Computed values

According to DFT (r2SCAN), the InGaP2(110)/NiSi interface has an interface energy of 1.13 J m-2.
According to r2SCAN+rVV10, F-43m BAs(110) on Fd-3m Si(110), fit 2 has a separation work of 2.28 J m-2, a d_min (film–substrate) of 2.00 Å and an interface dipole Δ of 0.467 eV.
At the r2SCAN+rVV10 level, Os(10-10) [P63/mmc] on top of Fe3Si(100) [Fm-3m] shows a separation work of 5.78 J m-2, a d_min (film–substrate) of 2.46 Å and a Φ(film) − Φ(substrate) of 0.927 eV.
At the a dielectric-dependent hybrid + spin-orbit coupling level, a Ca0.5Sr0.5HfO3/AgNbO3 heterostructure on Ca0.5Sr0.5HfO3(001) (remark: this method failed a lab check: barrier for electrons) shows a CBO (second layer − the first layer) of -2.96 eV.